DFT results

formula & system & theory & remark & co-adsorption energy of both molecules before reaction (negative if bound) [eV] & reaction energy (from the separated reactants to the separated products) [eV] & reaction energy (from the separated reactants to the adsorbed products, before desorption) [eV] \\
\hline
bare α-quartz SiO2(0001), closed by siloxane bridges & etch step (*O)4Si + HF(g) + HF(g) → (*O)3SiF + *OH + HF(g) (HF breaking the Si-O back bond, with a second HF as the proton's relay), cell area 1.44 nm² & HSE06-D3(BJ)//r²SCAN+rVV10 & not checked against measurements & -0.60 & -0.97 & -0.58 \\